Simulation summary

- Zn4Ge3Se10 (I-42d): r²SCAN+rVV10 mean atomic volume 24.0 Å^3/atom
- Na2ZnPbSn4 (Cc): AMSET without the carriers' screening of phonons (r²SCAN's bands fitted to HSE06's, with spin-orbit coupling) Seebeck coefficient calculated with AMSET at 600 K and a hole concentration of 10¹⁹ cm⁻³ 289 μV/K, polar optical phonon scattering rate of holes in the pure crystal at 600 K 20.3 per ps
- CoNi4Zn2Si8 (I4/m): r²SCAN incompressibility 165 GPa
- HgS (Pnma), temperature: 900, bands: hse06, carriers: electrons, doping: 19: AMSET without the carriers' screening of phonons (r²SCAN's bands fitted to HSE06's, with spin-orbit coupling) n-type Seebeck coefficient S (10¹⁹ cm⁻³, 900 K, AMSET) -471 μV/K, AMSET power factor at 900 K and optimal electron doping 15.6 μW/(cm K²), (S²σ)_max along the best-performing axis (n-type, T = 900 K, AMSET) 26.9 μW/(cm K²), n-type power factor anisotropy at 900 K (AMSET, best-axis peak over worst-axis value at the same doping) 10.2, peak dimensionless figure of merit for electron carriers at 900 K with an assumed phonon thermal conductivity κ_ph 0.80
- BeGeF6 (01-12) surface (R-3): r²SCAN (remark: may be polar) surface energy 2.14 J m-2
- Na2BaNb4O8 (P63/mmc): r²SCAN+rVV10 with independent particles and HSE06's gap, where absorption reaches 1 per μm (remark: by direct transitions alone, 0.52 eV above the indirect gap) E(α = 1 μm⁻¹) 2.11 eV
- Gd3RuO7 (Cmc21): r²SCAN (remark: the magnetic order is undecided) net magnetization 0.64 Bohr magnetons per atom
- CdInGaSnP4 (I-4): HSE06 ΔH_f -0.28 eV/atom